DFT results

r²SCAN gives the (11-22) surface plane of magnesium nickel rhodium phosphide (MgNi3Rh3P4) in P-6m2 (spin-paired calculation) a workfunction of 4.44 eV. r²SCAN gives the (121) surface plane of intermetallic ErNiIr in Imma (spin-paired calculation) a workfunction of 3.89 eV. GGA-PBEsol gives the (11-21) surface plane of β-Nb2N in P-31m a workfunction of 4.11 eV. r²SCAN predicts that the (110) surface plane of intermetallic ZrTiCu in I4mm has a workfunction of 3.88 eV. r²SCAN gives the (11-24) surface plane of ScBC in P63/mmc a workfunction of 3.15 eV. r²SCAN gives the (150) surface plane of praseodymium rhodium silicide (PrRhSi2) in Cmcm a workfunction of 3.88 eV. r²SCAN predicts that the (10-14) surface of MoCoP2 in P63/mmc (no spin) has a workfunction of 4.98 eV. r²SCAN predicts that the (02-21) surface plane of intermetallic Mg2RhCu3 in R-3m has a workfunction of 4.07 eV.